Calculated properties

underdense amorphous InGaZnO4 of density 5.24 g/cm³, Zn atom (bonded to 4 O; 3.72 Å from the defect) at an O vacancy (charge +2; the missing O was bonded to 2 Ga and 1 Zn; nearest metals Ga at 1.8 Å, Ga at 2.0 Å, Zn at 2.3 Å, Zn at 3.0 Å and Zn at 3.7 Å) | LAK on r²SCAN geometries (remark: such values missed their lab check; a learned potential made the glass; includes a lasting rearrangement of the glass) | quadrupole coupling C_Q of ⁶⁷Zn -16.5 MHz
amorphous multicomponent oxide with In, Ga and Zn cations in a mole ratio of 3:1:2, In atom (bonded to 6 O; 3.99 Å from the defect) at an O vacancy holding one H (charge -1; as H on metal; the missing O was bonded to 3 In and 1 Zn; nearest metals Zn at 1.7 Å, In at 2.1 Å, In at 2.4 Å, In at 2.5 Å and In at 3.5 Å) | r2SCAN (remark: not checked against measurements; a learned potential made the glass; it may ionize in a larger cell; metals trap two of the electrons, and in HSE06 such forms are almost never as stable as charge +1; without the cell's charged background, about 0.2 eV higher per unit of positive charge; with the core hole its sign may differ) | initial-state In 1s binding-energy shift (relative to its element's mean in the defect-free film) -0.56 eV | initial-state In 1s binding-energy shift (relative to the same atom without the defect) -0.16 eV
Y_Zr at the 180° domain wall on (010) in polar orthorhombic ZrO2 (space group Pca2_1), with the tetragonal pattern kept and the polar layers in register, charge -1, defect at (0, 0, 0) of the non-polar parent's cell, one defect per 54 Å² of wall, wall moving with oxygen staying in its cation tetrahedron | r²SCAN+rVV10 (remark: not checked against measurements) | barrier for the same area of wall without the defect 0.096 eV
(2×1) reconstruction of clean Ge(001), band of the scissor of SiH2 bonded to Ge and Si (mixed with the antisymmetric deformation of SiH3 bonded to Si; one mode per cell) at the reacting site after the step Si2H6(g) → Si2H5* + H* (at neighbouring atoms of two dimers in one row (bare Ge and bare Ge)), 2.6 nm² cell | rev-vdW-DF2 (remark: not checked against measurements; the product may have lower forms) | infrared intensity (per cell, field normal to the surface) 2.7 km/mol
B-doped zinc-blende AlN (4.17% of cations replaced), stress-free, one quasi-random Al46B2N48 cell | LDA (remark: not checked against measurements) | energy relative to the wurtzite phase 43.4 meV per formula unit
freestanding (011)-oriented ZrO2 thin film 4 cation layers thick, cut from the ferroelectric orthorhombic Pca2_1 phase, polar axis c, bare, faces named by its polarization as cut | r²SCAN+rVV10 (remark: not checked against measurements; the film left that phase as it relaxed, and what it became depends on the search) | excess energy per surface area (mean of both faces, relative to the crystal) 1.418 J/m² | energy relative to the bulk monoclinic (P21/c) phase 871.9 meV per cation | vacuum level at the polarization's positive face minus that at its negative face 0.00 eV
dissociation of Co(CH3CH(CH3)NC(CH2)NCH(CH3)CH3)* into Co* and CH3CH(CH3)NC(CH2)NCH(CH3)CH3* on Si-terminated CoSi2(111) | RPBE//rev-vdW-DF2 (remark: this method puts whole depositions too far uphill) | reaction energy (each species adsorbed separately) -0.20 eV
amorphous In-Ga-Zn oxide (In:Ga:Zn = 1:3:2), Ga atom (bonded to 4 O; 4.00 Å from the defect) at interstitial H (charge -1; as a hydroxyl; nearest metals Ga at 2.4 Å, Zn at 2.6 Å, In at 2.9 Å, Zn at 3.0 Å and Zn at 3.0 Å) | r2SCAN (remark: not checked against measurements; a learned potential made the glass; metals trap two of the electrons, and in HSE06 such forms are almost never as stable as charge +1; includes a lasting rearrangement of the glass; without the cell's charged background, about 0.2 eV higher per unit of positive charge; with the core hole its sign may differ) | initial-state Ga 1s binding-energy shift (relative to its element's mean in the defect-free film) -0.33 eV | initial-state Ga 1s binding-energy shift (relative to the same atom without the defect) -0.23 eV
gas-phase dissociative electron attachment e⁻ + AuMe(PH3) → Au(PH3)⁻ + CH3 | CCSD(T)//ωB97X-D3(BJ) (remark: not checked against measurements) | thermochemical threshold energy at 0 K 1.60 eV
freestanding (111)-oriented HfO2 thin film 5 cation layers thick, cut from the ferroelectric orthorhombic Pca2_1 phase, polar axis c, at -3% biaxial strain, with 1 × (OH⁻ added on the positive face and H⁺ added on the negative face) per 42 Å² cell | LDA on r²SCAN+rVV10 geometries (remark: not checked against measurements; sensitive to the arrangement of H) | vacuum level at the polarization's positive face minus that at its negative face 0.04 eV
Sc-doped polar orthorhombic ZrO2 (Pca2₁) with Sc on 6.25% of cation sites and charge-compensating vacancies on 1.56% of O sites, (111) film at 0% biaxial strain, one quasi-random Zr30Sc2O63 cell, single domain, axis 1 the long one and 3 along the polarization as counted from fluorite | PBEsol (remark: not checked against measurements) | piezoelectric constant d33,f of a clamped film (along its normal) -1.35 pm/V
6-atom Ag cluster adsorbed on Si(111) whose top Si atoms each carry one CH3, lowest form found, unreacted with the surface | r²SCAN+rVV10 (remark: this method missed its lab check; the program warned about an electronic state) | energy to detach one atom as an isolated adatom 2.35 eV
Ru(0001)-supported Mn6 cluster, lowest heaped or upright form | r²SCAN+rVV10 (remark: the program warned about an electronic state) | shortest Mn-Mn distance within the cluster 2.49 Å | shortest distance to a surface Ru atom 2.51 Å | net Bader charge on the cluster 2.06 e | net Hirshfeld spin moment on the cluster 9.4 μB | adhesion energy against the free cluster frozen in this shape (positive if bound) 14.29 eV
wurtzite AlN (P63mc), vacancy of Al next to a vacancy of N, charge -1, spin 1/2, about Cs symmetry, nucleus: N with 4 Al at 1.84 to 1.93 Å, 3.13 Å from the atom with the most spin, mean of 2 alike | r²SCAN on HSE06 geometries (remark: in a test radical the isotropic part was over 25% off the all-electron value) | isotropic ¹⁴N hyperfine coupling a 7.12 MHz | axial ¹⁴N hyperfine coupling b (A∥ = a + 2b) 1.70 MHz
gaseous CoCp(CO)(PH3), name: carbonyl(cyclopentadienyl)(phosphine)cobalt | B2GP-PLYP-D3(BJ)//ωB97X-D3(BJ) (remark: not checked against measurements) | anion vertical detachment energy 1.04 eV
gas-phase reaction TiCl3(NEt2) → TiCl3(NHEt) + C2H4 | PBE0-D3(BJ) | magnitude of the transition state's imaginary frequency 1567 cm-1 | C-H distance in the transition state (breaking bond) 1.276 Å | N-C distance in the transition state (breaking bond) 2.298 Å | N-H distance in the transition state (forming bond) 1.554 Å